With r2SCAN, we obtain for a (0001)-oriented hexagonal Mg5Hg3 surface (P63/mcm) an E_surf of 0.67 J m-2.

Calculations on hexagonal Ta7MoN8 (P-6m2) with PBEsol yield a ρ of 14.53 g/cm3, an energy above the convex hull of competing phases of 18 meV per atom and a DOS at E_F of 0.14 per eV per atom.